Computed values

| Crystal | Symmetry | Theory | Result |
|---|---|---|---|
| orthorhombic C12H17ClN3O6 | Fdd2, No. 43 | r2SCAN+rVV10 | electron effective mass me* along the c direction 5.1 m₀; electron effective mass me* along the a direction 7.4 m₀; electron m* (∥ b) 32 m₀ |
| VRhPt2 | Ama2 | r2SCAN meta-GGA | vanadium site moment 0.90 μ_B; rhodium site moment -0.50 μ_B |
| monoclinic TiInCoS3 | P21/m, No. 11 | r2SCAN shifted to the HSE06 gap | RI at 589 nm (vibration direction 10° from a) 3.38; refractive index for 589 nm light polarised parallel to the b-axis 3.79; n(589 nm) at 36° from c 4.77 |
| orthorhombic Y4Ge3Si | Pmm2, No. 25 | r2SCAN meta-GGA | principal component of the electric field gradient at the silicon site -3.46 ×10²¹ V/m²; quadrupole asymmetry parameter for silicon 0.42 |